formula & case & theory & remark & harmonic vibrational frequency [1/cm] \\
\hline
α-cristobalite SiO$_{2}$(101) surface with 4.9 single silanol groups per nm² & band of the O-H stretch of weakly hydrogen-bonded OH bonded to Si and Zn (one mode per cell) at the reacting site before the step Zn-O-H* + HfCl4 → Zn-O-HfCl3* + HCl (earlier: ZnMe2 binds at O-H and loses Me as CH4, then H2O replaces the grafted group's Me with OH, releasing CH4), cell area 1.6 nm² & DFT (PBEsol) & such values missed their lab check in r2SCAN+rVV10 & 3498 \\